First-principles data

When an O atom (bonded to 3 Zn; to 1 In and 3 Zn without the defect; 2.92 Å from the defect) at an O vacancy holding one H (charge -1; as H on metal; the missing O was bonded to 1 In and 3 Zn; nearest metals In at 1.6 Å, In at 1.8 Å, Zn at 2.0 Å, Zn at 3.6 Å and In at 3.9 Å) in InGaZnO₄ (amorphous, quench rate = 270 K/ps) is calculated with LAK on r2SCAN geometries (remark: such values missed their lab check; a learned potential made the glass; metals trap two of the electrons, and in HSE06 such forms are almost never as stable as charge +1; includes a lasting rearrangement of the glass), the quadrupole coupling C_Q of ¹⁷O is 4.30 MHz.